Computed values

## aluminum orthophosphate (AlPO4) (space group I-4), +2% (001) biaxial strain, out-of-plane dimension fixed
PET-MAD-S 1.6 (machine-learned potential) results
strain energy: 2.036 meV/atom
average in-plane normal stress (+ tensile, − compressive): 1.005 GPa

## GeSi5N8 (space group Pm), -1.5% biaxial strain in the (010) plane
PET-MAD-S 1.6 (machine-learned potential) results
strain energy: 7.960 meV/atom
average in-plane normal stress (+ tensile, − compressive): -8.073 GPa

## HfSi2N4 (space group Cc), ε_[100] = -1.2%, uniaxial
PET-OMAD-S (machine-learned potential) results
strain energy: 1.295 meV/atom
stress along the uniaxial loading direction (positive for tension): -3.192 GPa

## Zr3Ga2 (space group P4/mbm), strained +1.5% in shear between [100] and [001]
PET-OMat-S (machine-learned potential) results
strain energy: 1.213 meV/atom
shearing stress (τ): 1.294 GPa

## W2MoC2Si (space group Amm2), strained +2.25% in shear between [001] and [010]
PET-MAD-S 1.6 (machine-learned potential) results
strain energy: 0.556 meV/atom
shearing stress (τ): 0.750 GPa

## beta-BiI (space group C2/m), +4.5% biaxial strain in the (001) plane
PBE+D3(BJ) results
strain energy: 17.73 meV/atom
average in-plane normal stress (+ tensile, − compressive): 1.474 GPa

## copper gallium disulfide (CuGaS2) (space group P3m1), (0001) biaxial strain, ε = -3%
PET-MAD-S 1.6 (machine-learned potential) results
strain energy: 17.40 meV/atom
average in-plane normal stress (+ tensile, − compressive): -5.029 GPa

## monoclinic aluminium niobate, +2.4% axial strain along [100] at fixed cross-section
MACE-MPA-0 (machine-learned potential) results
strain energy: 5.320 meV/atom
stress along the uniaxial loading direction (positive for tension): 5.634 GPa